According to PBEsol, CaSiF6 (R-3) has an electron effective mass of 0.59 mₑ. According to TM, In<sub>3</sub>BN<sub>2</sub>P<sub>2</sub> (P3m1, No. 156) (under an applied pressure of 1.5 GPa) has a mean density of states in a window of roughly ±0.2 eV centred on E<sub>F</sub> of 0.107 states/eV per atom. At the PBE0-1/3 level, Sr<sub>2</sub>HfZrF<sub>12</sub> (C222, No. 21) shows a calculated band gap E<sub>g</sub> of 10.68 eV. According to PBEsol, CoPtAgAl<sub>3</sub> (I4/mmm, No. 139) (lattice fixed to that of CoNiAgAl<sub>3</sub>) has a mean density of states in a window of roughly ±0.4 eV centred on E<sub>F</sub> of 0.390 states/eV per atom, a spin polarization near the Fermi level of -10.72 % and a maximum local spin moment of 0.663 μB.